With PET-OMat-S (machine-learned potential), we obtain for orthorhombic Nb3AsP2 (Imm2, no. 44) a bulk modulus K of 174 GPa.

Calculations on rhombohedral InAlO3 (R32, no. 155) with r2SCAN meta-GGA yield a bulk modulus K of 213 GPa.

Calculations on monoclinic In5AlSb4As2 (Cm, no. 8) with PET-OMAD-S (machine-learned potential) yield a bulk modulus K of 45 GPa.

Calculations on erlichmanite (osmium disulfide) with DFT (PBE) yield a bulk modulus K of 195 GPa.